[TiF₄(OH)(H₂O)]²⁻ in aqueous solution, oct., spin mult. 2 by ωB97M-V/SMD//B3LYP-D4 with no outer waters => minimum titanium–fluorine Wiberg bond index 0.42, highest titanium–fluorine Wiberg bond order 0.54, bond order between titanium and coordinated OH⁻ from Wiberg analysis 0.62, Wiberg bond order between Ti and coordinated water 0.17